First-principles data

Cu2O(100) with 5.6 bridging OH per nm² (a model of copper's native oxide), reaction Ru(PhEt)(Et-chd) → Ru(PhEt)* + Et-chd (Ru(PhEt)(Et-chd) = (1-ethyl-1,4-cyclohexadiene)(ethylbenzene)ruthenium), 1.43 nm² cell
functional: rev-vdW-DF2//r2SCAN+rVV10
remark: r2SCAN+rVV10 missed its lab check on barriers; a higher saddle may lie on the way; a lower path may exist; crowded by its periodic images
activation barrier from the adsorbed state: 2.54 eV

InGaZnO4 (amorphous), O atom (of a hydroxyl; neighbours In at 2.23 Å (which has 5 O), In at 2.31 Å (6 O), In at 2.34 Å (3 O); H at 0.977 Å; 0.98 Å from the defect) at interstitial H (charge -1; as a hydroxyl; nearest metals In at 2.5 Å, In at 2.5 Å, In at 2.6 Å, Zn at 2.9 Å and Ga at 3.1 Å)
functional: DFT-r2SCAN
remark: such values missed their lab check; a learned potential made the glass; metals trap two of the electrons, and in HSE06 such forms are almost never as stable as charge +1; includes a lasting rearrangement of the glass
¹⁷O quadrupolar coupling constant C_Q: -4.93 MHz
quadrupolar asymmetry parameter η_Q: 0.31